Computed values

When N_O–La_Zr in HZO (HfZrO4) (space group Pc, #7) (polar orthorhombic phase, Hf and Zr in alternate (001) planes, charge 0, at a 3-fold site of O, C1 symmetry, atom: the defect's N, with 1 O, 2 Zr, 1 Hf and 1 La as neighbours) is calculated with r2SCAN meta-GGA, the single-atom spring constant k_max along the stiffest direction with all other atoms clamped is 23.1 eV/Å², the second-largest eigenvalue of the single-atom Hessian (all other atoms frozen) is 19.9 eV/Å² and the lowest eigenvalue of the single-atom Hessian (all other atoms frozen) is 6.30 eV/Å². We ran r2SCAN meta-GGA on the S_C defect in 4H-silicon carbide (4H polytype, charge +2, C3v symmetry, atom: the defect's S, with 4 Si as neighbours) and found that its single-atom spring constant k_max along the stiffest direction with all other atoms clamped is 20.1 eV/Å², its second-largest eigenvalue of the single-atom Hessian (all other atoms frozen) is 20.0 eV/Å² and its lowest eigenvalue of the single-atom Hessian (all other atoms frozen) is 19.9 eV/Å². When Be on Ga's site next to Sc on Ga's site in wurtzite GaN (space group P63mc) (charge 0, Cs symmetry, atom: the defect's Be, with 3 N as neighbours) is calculated with r2SCAN meta-GGA, the single-atom spring constant k_max along the stiffest direction with all other atoms clamped is 15.9 eV/Å², the second-largest eigenvalue of the single-atom Hessian (all other atoms frozen) is 15.0 eV/Å² and the lowest eigenvalue of the single-atom Hessian (all other atoms frozen) is 7.19 eV/Å². When Ga_Al–B_Al in aluminum nitride (AlN) (charge +1, C1 symmetry, atom: the defect's B, with 3 N as neighbours) is calculated with r2SCAN meta-GGA, the single-atom spring constant k_max along the stiffest direction with all other atoms clamped is 27.4 eV/Å², the second-largest eigenvalue of the single-atom Hessian (all other atoms frozen) is 26.6 eV/Å² and the lowest eigenvalue of the single-atom Hessian (all other atoms frozen) is 16.8 eV/Å².